DFT results

| formula | space group | case | theory | result |
|---|---|---|---|---|
| hexagonal NiRu$_2$Mo | P$\bar{6}$m2 | P = 1.5 GPa | r2SCAN | lattice constant a 2.713 Å; lattice constant c 8.379 Å; density 11.09 g/cm³; mean distance to the nearest neighbour 2.584 Å; shortest distance from Ru to its first shell of neighbours 2.552 Å; longest distance from Ru to its first shell of neighbours 2.713 Å |
| Ru3RhSn8 | P422 | - | SevenNet-0 (machine-learned potential) | formation energy -0.3 eV per atom |
| rhombohedral AlZnBa$_2$ | R3m | - | r2SCAN | volume 41 Å³ per atom |
| CsCl2 | C2/m | - | HISS | lowest optical phonon at the zone centre (negative if imaginary) 23.37 cm⁻¹ |